Computed values

Formula  Space group  Case  Functional  Work function [eV]
(1 0 0) CoGa₄ surface  Im3̄m  outermost layer a half-occupied layer of Co, subsurface 4 Ga  r²SCAN  4.3
Ba4InIr3O12  C2/m  (001) surface, ending in O over BaO2  r²SCAN  4.3